Computed values

a shorted capacitor of monoclinic (P21/c) HfO2 (001) between Ti-ended TiN(111) electrodes (8 cation planes thick, clamped to the polar phase's lattice, twofold axis a along the polar phase's long axis, rock-salt TiN strained to fit the film, abrupt single-domain model) was studied in LDA on r2SCAN+rVV10 geometries (remark: not checked against measurements), where its energy relative to the same capacitor with a polar film equals -3 meV per formula unit and its part of the energy relative to the polar capacitor that comes from the two interfaces and the field equals 0.42 J/m². Within transition-state theory on ωB97M-V//PBE0-D3(BJ), the gas-phase reaction Sr(OEt)2 → Sr(OH)(OEt) + C2H4 (remark: not checked against measurements) is found to have a log10 of the high-pressure rate constant in s⁻¹ (200 °C) of -15.0, a log10 of the high-pressure rate constant in s⁻¹ (300 °C) of -10.1 and a log10 of the high-pressure rate constant in s⁻¹ (400 °C) of -6.6.